Computed values

According to PET-MAD-S 1.6 (machine-learned potential), cubic Ba₄AsS₃ [Pm3̄m] has a compression modulus of 40 GPa. According to PBEsol, orthorhombic Hf₂ZrCo₄Ge₂Si₂ [Immm] has a compression modulus of 192 GPa. At the PBEsol level, tetragonal TaCr₇ [I4/mmm] (P = 6 GPa) shows a compression modulus of 289 GPa. At the HSE06 level, triclinic La₄ScGa₃O₁₂ [P1̄] (in the La₄AlGa₃O₁₂ lattice) shows a compression modulus of 220 GPa.